Calculated properties

antipolar o-ZrO2 (Pbca) doped with 3.12 cat.% Y and with Cl on 1.56% of the anion sites, 0 GPa, Zr31YO63Cl quasirandom supercell, single configuration by r²SCAN+rVV10 => effective coordination of Cl atoms 3.2, mean bond length around Cl 2.499 Å